4H-CSi [P6₃mc], Si-site Re, 4H polytype, hexagonal silicon site, q = +1, 2 unpaired spins, without phonon-carrier scattering, defect density 1e20 cm⁻³ by PBEsol (partly with r2SCAN force constants) + T-matrix and Boltzmann transport (remark: the same calculation in r2SCAN missed its lab check on dopants that give free carriers; the defect's scattering is probably a little low; leaves out scattering by the defect's spin or reorientation; from a small supercell, whose images affect the defect strongly) → mean phonon relaxation rate due to defect scattering at 2 THz 5.8 ns⁻¹, mean phonon relaxation rate due to defect scattering at 3 THz 180 ns⁻¹, mean phonon relaxation rate due to defect scattering at 4 THz 450 ns⁻¹, mean phonon relaxation rate due to defect scattering at 6 THz 77 ns⁻¹, mean phonon relaxation rate due to defect scattering at 8 THz 74 ns⁻¹, mean phonon relaxation rate due to defect scattering at 12 THz 86 ns⁻¹
β-Ga₂O₃, Ga-site Cd, octahedral Ga site, -1 charge state, free-carrier scattering neglected, defect concentration 1×10²⁰ cm⁻³ by HSE06 (partly with r2SCAN force constants) + T-matrix and Boltzmann transport (remark: the same calculation in r2SCAN missed its lab check on dopants that give free carriers; the defect's scattering is probably a little low) → mean phonon relaxation rate due to defect scattering at 1.5 THz 1.7 ns⁻¹, mean phonon relaxation rate due to defect scattering at 2 THz 12 ns⁻¹, mean phonon relaxation rate due to defect scattering at 3 THz 68 ns⁻¹, mean phonon relaxation rate due to defect scattering at 4 THz 75 ns⁻¹, mean phonon relaxation rate due to defect scattering at 6 THz 63 ns⁻¹